Calculated properties

DFT-PBE gives Si₂CGe (R3m, #160) a lattice parameter a of 3.558 Å, a cell parameter along the c axis of 17.77 Å, a mass density of 3.602 g/cc, a mean nearest-neighbor separation of 2.059 Å, a minimum first-shell distance around C of 1.910 Å and a maximum distance from C to its first-shell neighbors of 2.148 Å.

rVV10 gives Sn₃Se₄Te₂ (P3m1, #156) a mass density of 5.911 g/cc, a mean nearest-neighbor separation of 2.859 Å, a lattice parameter a of 4.019 Å, a cell parameter along the c axis of 18.62 Å and a mean distance between the tin site and the 6 closest atoms of 2.879 Å.

DFT-PBEsol gives Fe₃NiB₂ (Fmm2, #42) (under biaxial strain of +2% in the (001) plane) a magnetic moment of 0.93 Bohr magnetons per atom.

DFT-PBE gives Fe2CoCu (P2/m) a cell volume per atom of 11.6 A^3/atom.

DFT-PBEsol gives Nb2Mo5 (Fmmm) a cell volume per atom of 15.9 A^3/atom.

rigid-ion Morse (force field) predicts that Sr2ZrTiO6 (P4mm) (at 2 GPa) (remark: doubtful) has a cell volume per atom of 13.1 A^3/atom.

DFT-PBE gives Ba₃Sc₂S₆ (I4/mmm, #139) an elastic tensor component C13 of 24.41 GPa, an elastic tensor component C33 of 81.96 GPa and an elastic tensor component C44 of 17.78 GPa.

DFT-PBE predicts that HfMoO5 (Pm) (-3% biaxial strain in the (001) plane) has a maximum distance from Hf to its first-shell neighbors of 2.459 Å and a strain perpendicular to the (001) plane of 2.096 %.